Q: What does r²SCAN with HSE06 band edges give for interstitial H in pseudowollastonite-type BaGeO3 in C2/c (in the growth that favours it most)?
A: The formation energy in the +1 charge state with the Fermi level at the valence band maximum is -2.34 eV and the formation energy in the -1 charge state with the Fermi level at the valence band maximum is 5.61 eV.